With PBEsol, we obtain for monoclinic InCu$_2$SnBi (C2/m) a calculated band gap of 0.00 eV.